Simulation summary

4H-SiC [P63mc], B on C's site next to S on C's site, 4H polytype, charge 0, spin 1/2, on the hexagonal site of C and the quasi-cubic site of C, about C1 symmetry, nucleus: Si with 4 C at 1.88 to 1.89 Å, 2.72 Å from the atom with the most spin by DD-PBE0 on HSE06 geometries (remark: probably depends on the cell's size) => Voronoi spin population of the atom 0.055 electrons
monoclinic hafnium dioxide, substitutional tungsten on the hafnium site complexed with substitutional lanthanum on the hafnium site (W(Hf)–La(Hf)), charge -1, spin 1, about C1 symmetry, nucleus: Hf with 7 O at 2.04 to 2.24 Å, 3.49 Å from the atom with the most spin by r2SCAN on HSE06 geometries => Voronoi spin population of the atom 0.004 electrons